DFT results

Formula & Case & Theory & Remark & log10 of net reaction events per site per second at 150 °C, disregarding competing reactions & log10 of net reaction events per site per second at 250 °C, disregarding competing reactions & log10 of net reaction events per site per second at 350 °C, disregarding competing reactions & log10 of net reaction events per site per second at 450 °C, disregarding competing reactions \\
\hline
clean (0001) facet of Ru & reaction PhNMe2 → C8H10N* + H* (by C-H scission; PhNMe2 = N,N-dimethylaniline), lateral cell area 1.01 nm², under 10 Pa of gas & transition-state theory on rev-vdW-DF2//r2SCAN+rVV10 & this method missed its lab check on sticking probabilities; assumes that the H is carried off & 4.3 & 4.3 & 4.3 & 4.3 \\
α-cristobalite SiO2(101) with 4.9 Si-H per nm² & reaction SiMe3(NMe2) → SiMe3* + NMe2* (opening one of the surface's Si-O bonds; SiMe3(NMe2) = (dimethylamino)trimethylsilane), 1.63 nm² cell, gas at 10 Pa & transition-state theory on rev-vdW-DF2//r2SCAN+rVV10 & this method missed its lab check on sticking probabilities; the product can fall back, so it assumes a further step that takes 1 s; with estimated vibrations & -28.5 & -26.1 & -24.5 & -23.3 \\